First-principles data

crystal & symmetry & system & experimental value & theory & remark & result \\
\hline
Hf2SSe2Te & P3m1 & sheared by +1.12% between the [11-20] and [0001] axes & - & PBE+D3(BJ) & doubtful & density of states within about 0.2 eV of the Fermi level 0.197 states/eV per atom \\
InBiSb4Se6Te3 & - & sheet & - & DFT (PBEsol) & doubtful & electron affinity 4.75 eV \\
lonsdaleite Ge & - & - & Ge (Fd-3m): shear modulus = 54.8 GPa, Young's modulus = 141 GPa (orientation average) & DFT (PBE) & doubtful & shear modulus (Hill average) 43.06 GPa; Young's modulus (Hill average) 103.8 GPa; elastic constant C11 119.3 GPa; elastic constant C12 29.71 GPa; elastic constant C13 23.35 GPa; elastic constant C33 138.7 GPa \\
B1 VC & - & - & formation enthalpy = -24.1 kcal/mol (cubic face-centered) & MACE-MPA-0 (machine-learned potential) & - & formation energy -0.45 eV per atom \\